Within PBEsol, substitutional Au on the Cu site (AuCu) (site 2 of 2) in Cu3CdAl8 [Cmmm] (1-in-6 replacement) is found to have a substitutional energy of -0.80 eV.